| compound | space group | method | result |
|---|---|---|---|
| Zr-Rh-Zn compound ZrRhZn | Cmcm, #63 | r²SCAN | net magnetic moment μ 0.0 μ_B/atom |
| LiMnTiO₄ (lithium manganese titanium oxide) | C2/c, #15 | r2SCAN+U | net magnetic moment μ 0.0 μ_B/atom |
| AgMgGaTe3 | Cm | G0W0 from r2SCAN (with r2SCAN's spin-orbit coupling added) | theoretical lowest direct energy gap at the G0W0 level including spin–orbit interaction 1.19 eV; theoretical difference between the direct and fundamental band gaps (G0W0+SOC) 0.00 eV |
| AlSc₇Ag₈Ba₁₆O₃₂ (111) surface | I4/mmm, #139 | r²SCAN | surface formation energy 0.9 J/m2 |